{"compound": "adsorbed Mo monomer on a pseudomorphic Ta double layer on W(110)", "method": "transition-state theory on PBEsol with r2SCAN+rVV10's prefactor", "remark": "not checked against measurements; the added element's arrangement is assumed", "rate per path of hopping in the easiest direction (25 °C) [s⁻¹]": 15000, "rate per path of hopping in the easiest direction (100 °C) [s⁻¹]": 680000, "rate per path of hopping in the easiest direction (250 °C) [s⁻¹]": 5.2e+07, "rate per path of hopping in the easiest direction (400 °C) [s⁻¹]": 5.8e+08}
{"compound": "Ru/Cu(100) (single adatom, 3% biaxial tensile strain)", "method": "transition-state theory on r2SCAN+rVV10", "remark": "not checked against measurements; the adatom is metastable, as it's lower once it enters or rearranges the surface", "rate per path of hopping in the easiest direction (25 °C) [s⁻¹]": 0.081, "rate per path of hopping in the easiest direction (100 °C) [s⁻¹]": 45, "rate per path of hopping in the easiest direction (250 °C) [s⁻¹]": 61000, "rate per path of hopping in the easiest direction (400 °C) [s⁻¹]": 3.3e+06}
{"compound": "single Mo adatom on Ru(0001) with Cu in a quarter of its top layer", "method": "transition-state theory on RPBE with r2SCAN+rVV10's prefactor", "remark": "not checked against measurements; the added element's arrangement is assumed", "rate per path of hopping in the easiest direction (25 °C) [s⁻¹]": 1.9e-10, "rate per path of hopping in the easiest direction (100 °C) [s⁻¹]": 5.6e-06, "rate per path of hopping in the easiest direction (250 °C) [s⁻¹]": 0.69, "rate per path of hopping in the easiest direction (400 °C) [s⁻¹]": 460}
{"compound": "single Co adatom on Co(0001) at −3% biaxial strain", "method": "transition-state theory on RPBE", "remark": "not checked against measurements; only a scale, as the barrier is under 3 kT", "rate per path of hopping in the easiest direction (250 °C) [s⁻¹]": 2.2e+11, "rate per path of hopping in the easiest direction (400 °C) [s⁻¹]": 3.7e+11}
{"compound": "single Mo adatom on a 1.5% biaxially stretched Mo(110) surface", "method": "transition-state theory on RPBE with r2SCAN+rVV10's prefactor", "remark": "not checked against measurements", "rate per path of hopping in the easiest direction (25 °C) [s⁻¹]": 540, "rate per path of hopping in the easiest direction (100 °C) [s⁻¹]": 45000, "rate per path of hopping in the easiest direction (250 °C) [s⁻¹]": 6.8e+06, "rate per path of hopping in the easiest direction (400 °C) [s⁻¹]": 1.1e+08}
{"compound": "single Mo adatom on Ta(110) with Pd in a quarter of its top layer", "method": "transition-state theory on RPBE with r2SCAN+rVV10's prefactor", "remark": "not checked against measurements; the added element's arrangement is assumed", "rate per path of hopping in the easiest direction (25 °C) [s⁻¹]": 3.7e-05, "rate per path of hopping in the easiest direction (100 °C) [s⁻¹]": 0.11, "rate per path of hopping in the easiest direction (250 °C) [s⁻¹]": 930, "rate per path of hopping in the easiest direction (400 °C) [s⁻¹]": 140000}
{"compound": "a single Pd adatom on bare θ-TaN(0001), ending in Ta", "method": "transition-state theory on r2SCAN+rVV10 with rev-vdW-DF2's prefactor", "remark": "this method missed its lab check on barriers; the program warned about an electronic state; the slab's magnetism may be an artefact", "rate per path of hopping in the easiest direction (25 °C) [s⁻¹]": 510000, "rate per path of hopping in the easiest direction (100 °C) [s⁻¹]": 1.1e+07, "rate per path of hopping in the easiest direction (250 °C) [s⁻¹]": 3.8e+08, "rate per path of hopping in the easiest direction (400 °C) [s⁻¹]": 2.7e+09}
{"compound": "single Rh adatom on a pseudomorphic Ir overlayer two atomic layers thick on Rh(111)", "method": "transition-state theory on r2SCAN+rVV10 with PBEsol's prefactor", "remark": "not checked against measurements; the program warned about an electronic state; the slab's magnetism may be an artefact; the added element's arrangement is assumed", "rate per path of hopping in the easiest direction (25 °C) [s⁻¹]": 6.8e+08, "rate per path of hopping in the easiest direction (100 °C) [s⁻¹]": 3.5e+09, "rate per path of hopping in the easiest direction (250 °C) [s⁻¹]": 2.2e+10, "rate per path of hopping in the easiest direction (400 °C) [s⁻¹]": 6.2e+10}